DFT results

FePt2Cd (P4/mmm) / DFT (r2SCAN) / nearest-neighbour bond length d(Fe–Pt): 2.62 Å / shortest Cd–Cd bond length: 2.89 Å
hexagonal K$_{2}$OsO$_{3}$ (P6$_{3}$/m) / DFT (r2SCAN) / nearest-neighbour bond length d(Os–O): 1.78 Å / nearest-neighbour bond length d(K–O): 2.70 Å
tetragonal Ti$_{2}$WGa (P4/mmm) / DFT (r2SCAN) / nearest-neighbour bond length d(Ti–W): 2.72 Å / nearest-neighbour bond length d(Ti–Ga): 2.77 Å
tetragonal BaRh$_{2}$Ga$_{2}$ (I4/mmm) / DFT (r2SCAN) / nearest-neighbour bond length d(Rh–Ga): 2.47 Å / nearest-neighbour bond length d(Ba–Rh): 3.45 Å
rhombohedral RbTcF$_{6}$ (R$\bar{3}$m) / DFT (r2SCAN) / nearest-neighbour bond length d(Tc–F): 1.88 Å / nearest-neighbour bond length d(Rb–F): 2.94 Å
tetragonal Ba$_{2}$Pd$_{4}$Sb$_{3}$P (P$\bar{4}$m2) / DFT (r2SCAN) / nearest-neighbour bond length d(Pd–P): 2.63 Å / nearest-neighbour bond length d(Pd–Sb): 2.63 Å / nearest-neighbour bond length d(Ba–Sb): 3.49 Å
Ag3GeF9 (C2/c) / DFT (r2SCAN) / nearest-neighbour bond length d(Ge–F): 1.78 Å / nearest-neighbour bond length d(Ag–F): 2.03 Å
orthorhombic La$_{2}$Co$_{2}$Rh$_{3}$B$_{4}$ (Fmmm) / DFT (r2SCAN) / nearest-neighbour bond length d(Co–B): 2.01 Å / nearest-neighbour bond length d(Rh–B): 2.18 Å / nearest-neighbour bond length d(La–B): 2.88 Å